Calculated properties

WC run on Be3 Fe1 (P4/mmm), +0.8% axial strain in the [110] direction (remark: not the ground state) finished: electronic density of states near the Fermi level (within about 0.4 eV) = 0.526 states/eV per atom, largest atomic spin magnetic moment = 1.037 μB
PBEsol run on Co2 Nb1 Ti8 V1 (I4/mmm) finished: volumetric mass density = 6.001 g/cm^3, avg. NN distance r_NN = 2.634 angstrom, lattice parameter a = 4.309 angstrom, unit-cell parameter c = 19.21 angstrom, average distance between Nb and its 12 nearest neighbours = 2.810 angstrom, average distance between V and its 12 nearest neighbours = 2.810 angstrom
BEEF-vdW run on Ge2 Pd2 Si1 (Cm) finished: electronic density of states near the Fermi level (within about 0.2 eV) = 0.410 states/eV per atom
PBEsol run on In3AlAs4 (P3m1), +0.75% biaxial strain in the (0001) plane finished: lowest zone-centre optic mode frequency (negative when imaginary) = 35.63 cm^-1
HSE06 run on HfV4W (F-43m) (remark: without LO-TO splitting) finished: highest-frequency Γ mode without LO–TO splitting = 319 cm^-1
r2SCAN run on full-Heusler HfNi2Sn finished: calculated band gap = 0.00 eV [measured: band gap = 0 eV (Heusler, a metal, no gap)]
r2SCAN run on ZnPb5Se6 (C2/m), on the lattice of CdPb5Se6 finished: avg. NN distance r_NN = 2.863 angstrom, mean bond length between the Zn site and its 6 nearest neighbours = 2.792 angstrom
r2SCAN run on Ga1 Mg7 (P-6m2) finished: formation energy from the elements = -0.02 eV atom⁻¹
PET-OMAD-S+D3(BJ) (machine-learned potential) run on ordered GaP0.8As0.2 (I-4m2) finished: formation energy from the elements = -0.35 eV atom⁻¹
r2SCAN+D3(BJ)-ATM run on Cl5 F1 Na2 Sn1 (Cm) finished: low-frequency dielectric constant = 6.3
PBEsol run on CsBeBr3 (Cmc21) finished: atomic volume = 32.8 A^3/atom
BLYP run on WGe2 (I4/mmm) (remark: without LO-TO splitting) finished: highest-frequency Γ mode without LO–TO splitting = 242 cm^-1
PET-MAD-S 1.6+D3(BJ) (machine-learned potential) run on Ba1 Nb1 O6 Ta1 (Cm), +1.5% axial strain in the [001] direction finished: atomic volume = 15.6 A^3/atom
HSE06 run on Li3 S3 Sc2 Te3 Y1 (P31m), (10-10) plane strained biaxially by +0.8% finished: atomic volume = 24.9 A^3/atom
PBEsol run on Ru1 Sc1 Zn2 (I4/mmm) finished: bulk resistivity at room temperature = 13.4 micro-ohm cm
PBEsol run on Co1 Cu3 (R-3m) finished: longitudinal sound velocity v_l (polycrystalline) = 5.428 km/s, v_t (polycrystal) = 2.747 km/s, elastic-constant Debye temperature T_D = 411.3 K
HSE06 run on Ge5 S2 Sn1 Te4 (Cm), -1% axial strain in the [100] direction finished: atomic volume = 26.1 A^3/atom
HSE06 run on ordered GaP0.5As0.25Sb0.25 (P3m1) finished: atomic volume = 23.0 A^3/atom
PET-OMAD-S (machine-learned potential) run on fluorite-type PtAl2 (Fm-3m), -1.2% uniaxial strain along [001] finished: lowest zone-centre optic mode frequency (negative when imaginary) = 239.4 cm^-1
r2SCAN run on cubic antiperovskite Mg3NP finished: atomic volume = 14.2 A^3/atom
HSE06 run on A15 Cr3Ge (remark: without LO-TO splitting) finished: highest-frequency Γ mode without LO–TO splitting = 341 cm^-1
HSE06 run on ordered TaW0.5Mo0.5As2 (Amm2), using the Ta2WMoP4 cell parameters finished: electronic density of states near the Fermi level (within about 0.2 eV) = 0.289 states/eV per atom
r2SCAN run on MoB2 (I41/amd), on the lattice of TaB2 finished: electronic density of states near the Fermi level (within about 0.2 eV) = 0.445 states/eV per atom, Drude plasma energy ħω_p averaged over directions = 6.757 eV, in-plane Drude plasma frequency = 7.394 eV, c-axis Drude plasma frequency = 5.257 eV, directionally averaged resistivity–mean free path product = 6.966 10⁻¹⁶ Ω m², ab-plane ρ × λ = 5.954 10⁻¹⁶ Ω m²
r2SCAN+D3(BJ) run on Ge1 O8 Se2 (C2/m) finished: volumetric mass density = 3.914 g/cm^3, avg. NN distance r_NN = 1.673 angstrom, unit-cell parameter c = 4.654 angstrom, interaxial angle β in the conventional cell = 98.75 deg, average distance between Se and its 4 nearest neighbours = 1.667 angstrom